Simulation summary

Crystal	Symmetry	Case	Method	Result
Br1 Cd1 Cl2 Rb1	P4/mmm	-1% [001] uniaxial strain	CHGNet 0.3.0 (machine-learned potential)	energy relative to the unstrained cell 0.279 meV/atom; uniaxial stress, positive in tension -0.301 GPa
H1 I2 K1	R-3m	-	HSE	formation energy -0.86 eV/atom
paramelaconite (Cu4O3)	-	under biaxial strain of -1.6% in the (110) plane	CHGNet 0.3.0 (machine-learned potential)	energy relative to the unstrained cell 1.193 meV/atom; mean in-plane stress, positive in tension -0.967 GPa
Al1 In1 Mg6	P4/mmm	-	r²SCAN	formation energy -0.05 eV/atom